First-principles data

tetragonal Hf3Te2 (hafnium telluride) (space group I4/mmm); optB88-vdW; density of states within about 0.4 eV of the Fermi energy: 0.634 states/eV per atom
hexagonal V3Ag2SbS6 (space group P-62m), neutral antimony-on-silver antisite defect, supercell size: 36 atoms; optB88-vdW; density of states within about 0.4 eV of the Fermi energy: 0.422 states/eV per atom
monoclinic Cs2TaBr2I4 (space group C2/m); DFT (PBEsol); density of states within about 0.4 eV of the Fermi energy: 0.713 states/eV per atom
orthorhombic Mn-Pt-Ni compound Mn3PtNi4 (space group Cmmm); DFT (PBEsol); density of states within about 0.4 eV of the Fermi energy: 1.056 states/eV per atom; spin polarisation near the Fermi level: 29.73 %; shear modulus (VRH average): 78.48 GPa; Hill Young's modulus EH: 207.0 GPa; maximum atom-resolved spin moment: 3.344 Bohr magnetons; νH: 0.319
hcp Ti, substitutional gold atom, 1 in every 36 substituted; r2SCAN+rVV10; density of states within about 0.4 eV of the Fermi energy: 1.135 states/eV per atom
HfWSi2C4 (space group P3m1), Ge substituting for C (next to 4 Si), 1 in 16; hybrid DFT (HSE06); density of states within about 0.4 eV of the Fermi energy: 0.267 states/eV per atom
monoclinic In4Al2N3P3 (space group Cm), neutral vacant indium site (next to 3 N and 1 P), supercell size: 36 atoms; SG4; density of states within about 0.4 eV of the Fermi energy: 0.261 states/eV per atom
hexagonal Zr3CuAl3Ge2 (zirconium copper aluminum germanide) (space group P-62m), neutral vacant germanium site, supercell size: 27 atoms; DFT-LDA; density of states within about 0.4 eV of the Fermi energy: 0.563 states/eV per atom
Zr2PdGa (space group P4/mmm), Al substituting for Ga, 12.5% Al; DFT (PBEsol); density of states within about 0.4 eV of the Fermi energy: 0.739 states/eV per atom
trigonal Zr2VCN2 (space group P3m1); PBEsol+SOC; density of states within about 0.4 eV of the Fermi energy: 0.435 states/eV per atom
A15 V3Co, substitutional bismuth on the vanadium site, 1 in every 24 substituted; hybrid DFT (HSE06) (remark: doubtful: the average over energy may be far from the value at the Fermi level itself, and can even change the other way); density of states within about 0.4 eV of the Fermi energy: 0.565 states/eV per atom
monoclinic MgScNb2N4 (magnesium scandium niobium nitride) (space group P2/m); DFT (PBEsol); density of states within about 0.4 eV of the Fermi energy: 0.342 states/eV per atom
monoclinic Sc-Cu-Ga compound Sc3Cu6Ga5 (space group C2/m); SOGGA; density of states within about 0.4 eV of the Fermi energy: 0.505 states/eV per atom
tetragonal Zr-Rh-Al compound ZrRhAl5 (space group P4/mmm); hybrid DFT (HSE06); density of states within about 0.4 eV of the Fermi energy: 0.251 states/eV per atom; shear modulus (VRH average): 80.61 GPa; Hill Young's modulus EH: 198.6 GPa; elastic stiffness c11: 246.6 GPa; elastic stiffness c12: 47.57 GPa; elastic stiffness c13: 66.42 GPa
orthorhombic YPtSi (yttrium platinum silicide) (space group Pnma); rev-vdW-DF2; density of states within about 0.4 eV of the Fermi energy: 0.414 states/eV per atom
tetragonal Mn2FeCoN4 (manganese iron cobalt nitride) (space group I-4); r2SCAN-L; density of states within about 0.4 eV of the Fermi energy: 0.772 states/eV per atom
cubic Ta-Ni compound TaNi5 (space group F-43m); TM; density of states within about 0.4 eV of the Fermi energy: 0.891 states/eV per atom
tetragonal Mg-Nb-Ir compound MgNb2Ir2 (space group P4/mbm), substitutional hafnium on the niobium site, 1 in every 12 substituted; rev-vdW-DF2; density of states within about 0.4 eV of the Fermi energy: 0.615 states/eV per atom
Ti3Cu3O (space group Fd-3m), Bi substituting for Ti, 1 in 12; DFT (PBEsol); density of states within about 0.4 eV of the Fermi energy: 0.814 states/eV per atom
orthorhombic Ca-Mg-Zn-Al compound Ca2MgZn4Al3 (space group C222); DFT (r2SCAN); density of states within about 0.4 eV of the Fermi energy: 0.401 states/eV per atom
rhombohedral BaSi2 (barium silicide) (space group R-3m); HSEsol; density of states within about 0.4 eV of the Fermi energy: 0.239 states/eV per atom
tetragonal Hf-Pt-Ag compound HfPt6Ag (space group P4/mmm), neutral platinum-on-silver antisite defect, supercell size: 32 atoms; optPBE-vdW; density of states within about 0.4 eV of the Fermi energy: 0.820 states/eV per atom
TaMoN (space group P4/nmm), Cr substituting for Mo, 1 in 8; DFT (r2SCAN); density of states within about 0.4 eV of the Fermi energy: 0.281 states/eV per atom
cubic Ru-Pd-Zn-Ga compound RuPdZnGa (space group F-43m), neutral ruthenium-on-zinc antisite defect, supercell size: 32 atoms; hybrid DFT (HSE06); density of states within about 0.4 eV of the Fermi energy: 0.334 states/eV per atom
trigonal SrMgCu2Si2 (strontium magnesium copper silicide) (space group P-3m1), neutral hydrogen interstitial, supercell size: 24 atoms; DFT (PBEsol); density of states within about 0.4 eV of the Fermi energy: 0.352 states/eV per atom
orthorhombic BaRh3Ge2 (barium rhodium germanide) (space group Imma); DFT (PBEsol); density of states within about 0.4 eV of the Fermi energy: 0.405 states/eV per atom
cubic Cu-Sn compound Cu5Sn (space group F-43m); vdW-DF3-opt1; density of states within about 0.4 eV of the Fermi energy: 0.386 states/eV per atom
rhombohedral LaNiO3 (lanthanum nickel oxide) (space group R-3c), substitutional yttrium on the lanthanum site, 1 in every 8 substituted; WC; density of states within about 0.4 eV of the Fermi energy: 0.380 states/eV per atom; spin polarisation near the Fermi level: -20.42 %; net spin magnetisation per cell: 3.874 Bohr magnetons; maximum atom-resolved spin moment: 0.409 Bohr magnetons
orthorhombic Sr-Ag-Al compound SrAg3Al2 (space group Cmcm), neutral vacant silver site (8-fold site), supercell size: 24 atoms; hybrid DFT (HSE06); density of states within about 0.4 eV of the Fermi energy: 0.340 states/eV per atom
hexagonal Ti-Pd-In-Ga compound Ti2Pd2InGa (space group P-6m2), neutral vacant indium site, supercell size: 36 atoms; r2SCAN+SOC; density of states within about 0.4 eV of the Fermi energy: 0.646 states/eV per atom
orthorhombic Ca-La-Sn compound Ca3La3Sn4 (space group Amm2); AM05; density of states within about 0.4 eV of the Fermi energy: 0.649 states/eV per atom
trigonal Zr5TiN6 (zirconium titanium nitride) (space group P-3m1), neutral nitrogen interstitial, supercell size: 36 atoms; DFT (r2SCAN); density of states within about 0.4 eV of the Fermi energy: 0.312 states/eV per atom